{"compound": "a free-standing (010) film of 6 cation layers cut from monoclinic (P21/c) ZrO2", "system": "with 1 × (3 O replaced by 2 N) on each face per 27 Å² cell", "method": "r2SCAN+rVV10", "remark": "not checked against measurements", "magnitude of the in-plane cation off-centering relative to the anions at the slab center [Å]": 0.064, "abs. OOP polar displacement, cations vs. anions, film center [Å]": 0.000}